[DFT-HSE06] CoNiSi₂ (space group Pmc2₁): average volume per atom = 12 Å3/atom
[MS-B86bl] RhCuAl₄ (space group P3m1): average volume per atom = 15 Å3/atom
[DFT-HSE06] BaAu₃Ga₂ (space group P6/mmm): average volume per atom = 22 Å3/atom
[LAK] Ba₂Sc₂O₅ (space group P4/mmm), pressure: 3 GPa: average volume per atom = 16 Å3/atom